First-principles data

According to r²SCAN, a hydrogen–lanthanum defect pair (H_i–La_Zr) in hafnium zirconium oxide HfZrO4 (Pc, No. 7) (ferroelectric orthorhombic phase with alternating (001) planes of Hf and Zr, q = 0) (remark: such values missed their lab check) has an initial-state O 1s core-level binding energy shift relative to the pristine crystal for an atom 1.2 Å from the defect center of 1.45 eV, an initial-state O 1s core-level binding energy shift relative to the pristine crystal for an atom 2.1 Å from the defect center of -0.29 eV, an initial-state O 1s core-level binding energy shift relative to the pristine crystal for an atom 2.3 Å from the defect center of -0.21 eV, an initial-state O 1s core-level binding energy shift relative to the pristine crystal for an atom 2.5 Å from the defect center of -0.30 eV, an initial-state O 1s core-level binding energy shift relative to the pristine crystal for an atom 2.8 Å from the defect center of -0.34 eV and an initial-state O 1s core-level binding energy shift relative to the pristine crystal for an atom 2.9 Å from the defect center of 0.08 eV.

According to r²SCAN, an oxygen–germanium divacancy (V_O–V_Ge) in hexagonal GeO2 (q = -2) (remark: such values missed their lab check; an unsure alignment) has an initial-state O 1s core-level binding energy shift relative to the pristine crystal for an atom 3.1 Å from the defect center of -1.18 eV, an initial-state O 1s core-level binding energy shift relative to the pristine crystal for an atom 3.5 Å from the defect center of -1.41 eV, an initial-state O 1s core-level binding energy shift relative to the pristine crystal for an atom 3.7 Å from the defect center of -1.65 eV, an initial-state Ge 2p core-level binding energy shift relative to the pristine crystal for an atom 4.0 Å from the defect center of -0.75 eV, an initial-state O 1s core-level binding energy shift relative to the pristine crystal for an atom 4.5 Å from the defect center of -0.94 eV and an initial-state Ge 2p core-level binding energy shift relative to the pristine crystal for an atom 4.5 Å from the defect center of -1.97 eV.